First-principles data

| Compound | System | Method | Remark | ΔE_ZPE (free gas + empty glass → pre-reactive complex) [eV] | ΔE_ZPE for the reaction (starting from the free gas and the empty glass) [eV] |
|---|---|---|---|---|---|
| hydrogenated a-SiCN containing 39 atom % H (Si₃₆N₂₂C₂₈H₅₄ supercell) | reaction Si-C + HCl → Si-Cl + H-C of one molecule with one Si-C bond, one representative 1.85 Å bond forming angles of 106°, 110° and 116° at C, with 1 H, 1 N and 2 C substituents on the attacked Si and 1 H and 3 Si on the leaving C | r²SCAN+rVV10 | the glass is a bond-switching model | 0.05 | 0.16 |